Q: What does HSE06 give for Li at the Ti position in L12 TiPt$_3$ (sublattice concentration 1/8) (remark: doubtful)?
A: The electronic density of states near the Fermi level (within about 0.4 eV) is 0.293 states/eV per atom.

Task: estimate the r2SCAN result for tetragonal VWFe$_2$ intermetallic (P4/mmm, No. 123).
Answer: electronic density of states near the Fermi level (within about 0.2 eV) 0.437 states/eV per atom and average Fermi velocity 3.998 10⁵ m/s

Q: What does r²SCAN-L give for vanadium at the Ni position in B2 NiAl (sublattice concentration 1/16)?
A: The electronic density of states near the Fermi level (within about 0.4 eV) is 0.555 states/eV per atom.

Q: What does r2SCAN give for P substituting for As in Tl2CuAsO4 (P21) (1 in 4)?
A: The substitution energy E$_{sub}$ is -3.89 eV.

Q: What does r2SCAN give for Hg at the Ga position in tetragonal indium gallium sulfide InGaS$_2$ (I4/mcm, No. 140) (sublattice concentration 1/8)?
A: The lattice constant a is 7.801 Å, the cell parameter along the c axis is 6.015 Å, the mean distance between the dopant and its 4 nearest neighbours is 2.543 Å and the ΔV$_{atom}$/V$_{atom}$ is -0.483 %.

Task: estimate the r2SCAN result for monoclinic V$_5$Se$_2$S$_2$ (C2/m, No. 12).
Answer: minimum distance between any two atoms 2.320 Å

Q: What does HSE06 give for La3Pt2Si4 (C2/m)?
A: The electronic density of states near the Fermi level (within about 0.2 eV) is 0.398 states/eV per atom.

Q: What does HSE06 give for a neutral Zn vacancy in cubic nickel zinc carbide Ni$_6$Zn$_2$C (Fm-3m, No. 225) (36-atom supercell, referenced to the pure elements) (remark: doubtful: it includes the strain energy of another functional's geometry)?
A: The formation energy E$_f$ is 2.73 eV.

Q: What does r²SCAN+rVV10 give for a 2D form of orthorhombic magnesium tin oxide MgSnO$_2$ (Pmm2, No. 25) (2L) (remark: doubtful)?
A: The ionisation energy is 3.90 eV.

Task: estimate the HSE06 result for the (010) surface of Cs2AgCuO4 (Amm2) (10.4 Å film).
Answer: mean NN distance 2.107 Å, vertical distance between the film's topmost and bottommost nuclei 8.073 Å and minimum distance between any two atoms 1.820 Å

Task: estimate the HSE06 result for a (110)-oriented film of MgSc$_3$Ir$_2$ intermetallic (~9 Å thick, indexed on the ordered crystal's axes, outermost Ir replaced by Pt) (remark: doubtful: this k-mesh is coarse for a metal).
Answer: WF 3.77 eV

Q: What does BLYP give for tetragonal Co$_3$Ni$_4$Al$_7$ intermetallic (P4mm, No. 99)?
A: The electronic density of states near the Fermi level (within about 0.4 eV) is 0.490 states/eV per atom.

Task: estimate the PBEsol result for tetragonal lutetium manganese selenide Lu$_2$MnSe$_4$ (I4$_1$/amd, No. 141).
Answer: calculated widest DOS gap near the Fermi level E$_F$ 0.441 eV and calculated electronic gap between occupied and empty levels 0.441 eV

Q: What does HSE06+D3(BJ) give for I at the S position (site 3 of 6) in monoclinic bismuth indium sulfide Bi$_3$InS$_6$ (Cm, No. 8) (sublattice concentration 1/18) (remark: doubtful: it includes the strain energy of another functional's geometry)?
A: The substitution energy E$_{sub}$ is 0.71 eV.

Task: estimate the PBEsol result for Ga at the Zn position in hexagonal francium zinc arsenide FrZnAs (P-6m2, No. 187) (sublattice concentration 1/12).
Answer: electronic density of states near the Fermi level (within about 0.4 eV) 0.235 states/eV per atom

Q: What does r²SCAN+rVV10+SOC give for trigonal TaW$_3$Se$_6$Te$_2$ (P3m1, No. 156)?
A: The electronic density of states near the Fermi level (within about 0.4 eV) is 0.213 states/eV per atom.

Task: estimate the rev-vdW-DF2 result for a 2D form of monoclinic hafnium titanium selenide HfTiSe$_4$ (C2/m, No. 12) (1 ML).
Answer: E$_f$ -1.15 eV/atom

Task: estimate the HSE06 result for Zr2TiIn (P4/mmm).
Answer: electronic density of states near the Fermi level (within about 0.4 eV) 0.801 states/eV per atom

Task: estimate the HSE06 result for a neutral Ru-on-Ti antisite (site 3 of 3) in Ti3Ta2NbRu6 (P4mm) (24-atom cell).
Answer: electronic density of states near the Fermi level (within about 0.4 eV) 0.523 states/eV per atom

Task: estimate the HSE12s result for tetragonal SrAgAl$_3$Ga$_3$ intermetallic (P4mm, No. 99).
Answer: calculated band gap 0.00 eV

Task: estimate the PBEsol+DMFT result for the (100) surface of tetragonal strontium nickel germanide SrNiGe$_3$ (I4mm, No. 107) (4.3 Å slab).
Answer: largest screened d-shell local moment in the paramagnetic phase 0.059 Bohr magnetons, instantaneous d-shell moment (maximum over sites) 0.974 Bohr magnetons and quasiparticle mass enhancement 1/Z 1.096

Task: estimate the HSE06 result for the (100) surface of Ag2GaBS4 (I-4) (8.2 Å film).
Answer: electron affinity (EA) 3.73 eV

Task: estimate the PBEsol result for the (010) surface of monoclinic hafnium titanium chromium carbide HfTi$_2$CrC$_4$ (C2/m, No. 12) (4.6 Å slab).
Answer: E$_{surf}$ 3.41 J m⁻²

Q: What does r2SCAN give for KAcCl4 (Fd-3m)?
A: The calculated band gap is 4.49 eV.